Calculated properties

At the r²SCAN+D3(BJ) level, V2PdSe6 (C2/m) shows a mean distance d_avg of the 3 nearest atoms from the Se site of 2.487 angstrom. According to r²SCAN, TaSe2 (P21/c) has a mean distance d_avg of the 3 nearest atoms from the Se site of 2.597 angstrom.